First-principles data

| Formula | Symmetry | System | Functional | Remark | Result |
|---|---|---|---|---|---|
| AlN (wurtzite), Lu content 41.7% of cation sites | - | stress-free, one quasi-random Al28Lu20N48 cell, uniform polarization reversal through the layered hexagonal structure | HSE06 on r2SCAN+rVV10 geometries | not checked against measurements | polarization reversal barrier 130.2 meV per formula unit |
| non-crystalline In–Ga–Zn oxide with [In]:[Ga]:[Zn] = 4:1:1 | - | In atom (bonded to 6 O at 2.13 to 2.26 Å), defect-free, quenched sample 1 | HSE06 on r2SCAN geometries | such values missed their lab check, which had only other elements; a learned potential made the glass | ¹¹⁵In quadrupolar coupling constant C_Q -172 MHz |
| bare Ru(0001) | - | reaction HfCp(NMe2)3 → C11H22HfN3* + H* (by C-H scission; HfCp(NMe2)3 = (cyclopentadienyl)tris(dimethylamido)hafnium) at a full inhibitor layer of hexanethiol (bound by HexSH → C6H13S* + ½ H2; 5.7 per nm²), less one molecule per cell,, 1.57 nm² cell | rev-vdW-DF2//r2SCAN+rVV10 | not checked against measurements; from a constrained structure, not a true saddle | transition-state level, with the zero of energy at the separated reactants 4.68 eV; activation barrier relative to the adsorbed state 5.32 eV; inhibitor-induced shift in transition-state energy (inhibited minus uninhibited surface, each at its best site) 7.01 eV |
| polar orthorhombic (Pca21) Hf0.5Zr0.5O2 with Ca on 3.12% of the cation sites and compensating vacancies on 1.56% of the O sites | - | (001) film at +3% biaxial strain, one quasi-random Zr16Hf15CaO63 cell, single domain, axis 1 the long one and 3 along the polarization as counted from fluorite | r2SCAN+rVV10 | not checked against measurements | C11 147 GPa; C22 333 GPa; C33 328 GPa; C23 94 GPa; C13 41 GPa; C12 22 GPa |
| diamond cubic elemental silicon | - | Sn-vacancy complex (Sn_Si–V_Si), in its lowest form at each charge | HSE06 | - | formation enthalpy change ΔH_f of the defect (q = -1, E_F = E_VBM) at -1.5% hydrostatic volumetric strain -114 meV; formation enthalpy change ΔH_f of the defect (q = -1, E_F = E_VBM) at +1.5% hydrostatic volumetric strain 99 meV; formation energy relative to the unstrained crystal at -2% biaxial strain in the (001) plane, most stable orientation, defect charge -1, Fermi energy at the valence band edge -413 meV; formation energy relative to the unstrained crystal at +2% biaxial strain in the (001) plane, most stable orientation, defect charge -1, Fermi energy at the valence band edge -86 meV; change in defect formation energy at -1% strain under uniaxial stress along [110] for charge state -1, most favorable orientation, Fermi level at the VBM -199 meV; change in defect formation energy at +1% strain under uniaxial stress along [110] for charge state -1, most favorable orientation, Fermi level at the VBM -98 meV |
| bare Ir(111) surface | - | ordered monolayer of the thiol C18H38S (R-SH → RS* + ½ H2, R = octadecyl), 4.49 molecules per nm², 2 per cell | BEEF-vdW on rev-vdW-DF2 geometries | this kind of calculation missed its lab check; such changes were mostly too negative | work function change upon coating -1.95 eV |
| AlRe2 | I4/mmm, tetragonal | 0.2 at.% excess Re | r2SCAN + transition-state theory with r2SCAN vibrations | this method missed its lab check on diffusion in compounds; the path's top is no true saddle, so the barrier is a little low; a lower path may exist | activation energy for net-transport (non-tracer) diffusion of whole formula units along the c axis at 300 °C 6.93 eV; log10 D_c of whole formula units (D_c in cm²/s, net transport along c, not tracer) at 100 °C -91.7; log10 D_c of whole formula units (D_c in cm²/s, net transport along c, not tracer) at 300 °C -59.0; log10 D_c of whole formula units (D_c in cm²/s, net transport along c, not tracer) at 400 °C -50.0; frequency factor D_0 for net mass transport of complete formula units along [001], not tracer diffusion 90 cm²/s; c-axis activation volume for net diffusive transport of whole formula units (not tracer diffusion) 0.92 atomic volumes |
| gaseous Nb(O)Me3 | - | name: trimethyloxoniobium | binary-encounter-Bethe (BEB) theory on Hartree-Fock orbitals with an ωB97M-V threshold | not checked against measurements; Hartree-Fock's electronic state may differ from DFT's | σ_ion (total, electron impact, 100 eV) 14.4 Å²; σ_ion (total, electron impact, 200 eV) 11.5 Å²; σ_ion (total, electron impact, 500 eV) 6.84 Å²; σ_ion (total, electron impact, 1000 eV) 4.16 Å² |
| HfO2 | Pca21 | F migration by the interstitial mechanism, path: the lowest for long-range travel along one line, charge -1 | r2SCAN | not checked against measurements | migration barrier E_m 0.82 eV; migration volume (positive if pressure raises the barrier) 0.2 Å3; slope of migration energy vs. tensile biaxial strain in the (001) plane 52 meV/%; slope of the hopping barrier versus tensile strain for uniaxial loading along [100] 19 meV/% |
| organosilicate glass (SiCOH) with two methyl groups to three Si (modelled as Si27C18O45H54) | - | reaction Si-CH3 + NH3 → Si-NH2 + CH4 of one molecule with one Si-CH3 bond, at one 1.83 Å bond picked as typical, with the attacked Si bonded to 3 O and 1 C, and the leaving C to 3 H and 1 Si at angles of 108°, 111° and 113° to the bond | r2SCAN on r2SCAN+rVV10 geometries | barely checked against measurements; the glass is a bond-switching model; probably about 0.2 eV too low, to judge by coupled cluster on molecules | reaction barrier measured from the free molecule and the empty glass 2.47 eV; barrier to reaction from the molecule's energetically most favourable state beside the bond 2.55 eV |
| W-site Fe in free-standing 2H-WSe2 single layer | - | - | HSE06 | may be a broken-symmetry spin state; such sites, shapes and spins missed their lab check | total spin moment, charge state +1 1 μ_B; total spin moment, charge state 0 2 μ_B; total spin moment, charge state -1 3 μ_B |
| the gas-phase reaction HfCl4 + Si(OH)(OSiH3)3 → Hf(OH)Cl3 + SiCl(OSiH3)3 | - | second reactant: a molecular model of a lone silanol; surface modeled: silica | transition-state theory with Eckart tunneling on PBE0-D3(BJ)//ωB97X-D3(BJ) | not checked against measurements; another of the model's groups binds in the highest saddle, which may lie too low; overstated, as the saddle lies below the reactants | log10 of the bimolecular rate constant in cm³/(molecule·s) at 100 °C (high-pressure limit) -20.1; log10 of the bimolecular rate constant in cm³/(molecule·s) at 200 °C (high-pressure limit) -19.5; log10 of the bimolecular rate constant in cm³/(molecule·s) at 300 °C (high-pressure limit) -19.0; log10 of the bimolecular rate constant in cm³/(molecule·s) at 400 °C (high-pressure limit) -18.7 |